Calculated properties

2×1 reconstruction of the clean Si(001) surface, reaction SiCl4(g) → SiCl3* + Cl* (dissociative adsorption; the two halves go to the two atoms of one dimer) at whichever two nearby dimer atoms give the lowest path (bare Si and bare Si), 2.36 nm² cell by transition-state theory on HSE06-D3(BJ)//r2SCAN+rVV10 (remark: r2SCAN+rVV10 missed its lab check on barriers) -> log10 of the rate constant of crossing the barrier in s⁻¹ (from the adsorbed state, 800 °C) 10.6, log10 of the rate constant of crossing the barrier in s⁻¹ (from the adsorbed state, 1000 °C) 10.8
2×1 reconstruction of the clean Si(001) surface, reaction Ge (second layer) + Si (top layer) → Ge (top layer) + Si (second layer) (direct exchange between the top two layers; the two bonded atoms swap places directly, with no adatom or vacancy to help), 2.36 nm² cell by transition-state theory on RPBE//r2SCAN+rVV10 (remark: not checked against measurements; a bare dimer is flat rather than buckled in some state) -> log10 of the rate constant of crossing the barrier in s⁻¹ (400 °C) 3.1, log10 of the rate constant of crossing the barrier in s⁻¹ (600 °C) 5.4, log10 of the rate constant of crossing the barrier in s⁻¹ (800 °C) 6.9, log10 of the rate constant of crossing the barrier in s⁻¹ (1000 °C) 7.9
α-cristobalite SiO2(101) terminated by 4.9 non-geminal single silanol groups per nm², reaction O-H* + SiMe3(OMe) → O-SiMe2(OMe)* + CH4 (first ligand exchange), 1.63 nm² cell by transition-state theory on r2SCAN+rVV10 (remark: this method missed its lab check on barriers) -> log10 of the rate constant of crossing the barrier in s⁻¹ (from the adsorbed state, 100 °C) -12.7, log10 of the rate constant of crossing the barrier in s⁻¹ (from the adsorbed state, 200 °C) -7.5, log10 of the rate constant of crossing the barrier in s⁻¹ (from the adsorbed state, 300 °C) -4.2, log10 of the rate constant of crossing the barrier in s⁻¹ (from the adsorbed state, 400 °C) -1.8
2×1-reconstructed Si(001), otherwise H-terminated, reaction Si2H6(g) → SiH3* + SiH3* (dissociative adsorption; SiH3 goes to the Si atom and SiH3 to the C atom) at the two atoms of one dimer (bare Si and bare C), 2.36 nm² cell by transition-state theory on ωB97M-V//r2SCAN+rVV10 with a CCSD(T) cluster correction (remark: r2SCAN+rVV10 missed its lab check on barriers) -> log10 of the rate constant of crossing the barrier in s⁻¹ (from the adsorbed state, 800 °C) 8.8, log10 of the rate constant of crossing the barrier in s⁻¹ (from the adsorbed state, 1000 °C) 9.2